Computed values

With r²SCAN, we obtain for sodium neodymium oxide (NaNdO2) (I41/amd) a mean Bader basin volume (Na) of 8.8 Å³, a mean Bader basin volume (Nd) of 17.2 Å³ and a mean Bader basin volume (O) of 17.9 Å³. Calculations on La3BN3 (P4/mmm) with r²SCAN (remark: metallic, and in good metals electrons carry most of the heat) yield a bulk over shear modulus of 1.97, a longitudinal sound speed of 5.42 km/s, a transverse sound speed of 2.98 km/s, a mean sound speed of 3.32 km/s, a Debye temperature of 388 K and a minimum lattice thermal conductivity of 0.98 W/(m K). With r²SCAN shifted to the HSE06 gap, we obtain for magnesium hafnium oxide (Mg2HfO4) (Fd-3m) an onset of direct absorption at 10 per μm of 7.25 eV, a direct absorption at 589 nm of 0.00 per μm and an efficiency of an ideal solar cell 0.5 μm thick by direct absorption of 0.0 %. Calculations on Ti5Nb (Cmmm) with r²SCAN yield a resistivity times mean free path along worst axis of 17.4 ×10⁻¹⁶ Ω m². Calculations on LaMgPt2Ga2 (P-3m1) with r²SCAN yield a permittivity at 633 nm (ε1) of -4.3 and a permittivity at 633 nm (ε2) of 11. With r²SCAN, we obtain for VWMo (Cm) a volume of 14.9 Å³ per atom. With r²SCAN+rVV10, we obtain for cesium sodium indium phosphide (Cs2NaInP2) (Ibam) a nearest neighbours (In–P) of 2.64 Å, a nearest neighbours (Na–P) of 2.94 Å and a nearest neighbours (Cs–P) of 3.59 Å. With r²SCAN+rVV10, we obtain for lithium thallium thorium telluride (Li3TlTh2Te6) (C2/m) a mean Bader charge (Li) of 0.91 e, a mean Bader charge (Tl) of 0.40 e, a mean Bader charge (Th) of 2.03 e and a mean Bader charge (Te) of -1.20 e.